orthorhombic HfGeTe4(110) surface (space group Cmc2_1, #36), 3.8 Å thin film | PBE | surface energy 0.30 J/m²
trigonal Hf3SnSe8 (space group P-3m1, #164) | r2SCAN | calculated band gap 0.00 eV